Computed values

* NaWSbO6 in P21: r2SCAN net moment 0.00 μB per atom
* Cs2La3YCl14 in Cmcm: r2SCAN net moment 0.00 μB per atom
* praseodymium oxyiodide (PrOI) in P4/nmm: PBE (remark: 4f moments left out) net moment 0.00 μB per atom
* BaBiF5 in P4/nmm: r2SCAN net moment 0.00 μB per atom
* Ni7Ga2O10 in P-3m1: r2SCAN+U (remark: the magnetic order is undecided) net moment 0.11 μB per atom
* TlAuS2 in Cmcm: r2SCAN net moment 0.00 μB per atom
* ScTiAl4 in F-43m: r2SCAN net moment 0.15 μB per atom
* manganese(II) chloride (MnCl2) in P-31m: r2SCAN net moment 0.56 μB per atom
* PuMnH8 in P4/nnc: r2SCAN net moment 0.00 μB per atom
* MgIr2O6 in C2/m: r2SCAN net moment 0.00 μB per atom
* Rb2ScGaCl6 in I4/m: r2SCAN+rVV10 net moment 0.00 μB per atom
* Li6NBr3 in Fm-3m: PBE net moment 0.00 μB per atom
* BaMg5Sb4 in I-4m2: HSEsol net moment 0.00 μB per atom
* Na6MgSe4 in P63mc: r2SCAN+rVV10 net moment 0.00 μB per atom
* K2MnO2 in Immm: r2SCAN net moment 0.00 μB per atom
* BaFeNiAs2 in I-4m2: r2SCAN net moment 0.00 μB per atom
* Mn2CoCuSb2 in R3m: r2SCAN net moment 1.34 μB per atom
* Fe2AsSe3 in C2/m: r2SCAN net moment 0.00 μB per atom
* SrLa2Cu2O6 in I4/mmm: r2SCAN net moment 0.00 μB per atom
* Ba2MgTeO6 in Fm-3m: HSE06 net moment 0.00 μB per atom
* NiCoMoO6 in P312: r2SCAN+U net moment 0.33 μB per atom
* Rb2PbTa2O7 in I4/mmm: r2SCAN net moment 0.00 μB per atom
* SnTeS4 in P-3m1: r2SCAN+rVV10 net moment 0.00 μB per atom
* LaTiSbO in P4/nmm: r2SCAN+rVV10 net moment 0.00 μB per atom
* ScVWO7 in P31c: r2SCAN net moment 0.00 μB per atom
* Ti3ZnN in Pm-3m: r2SCAN net moment 0.00 μB per atom
* Cs3Mn2F6 in I4/mmm: r2SCAN+U net moment 0.00 μB per atom
* Mn2ZrW2I14 in P1: r2SCAN net moment 0.00 μB per atom
* Rb2TeS2 in Pmmn: r2SCAN+rVV10 net moment 0.00 μB per atom
* PbReO3 in R-3c: r2SCAN net moment 0.00 μB per atom
* PbAcN in C2/m: r2SCAN+rVV10 net moment 0.00 μB per atom
* LuRe2OsSi2 in Amm2: r2SCAN net moment 0.00 μB per atom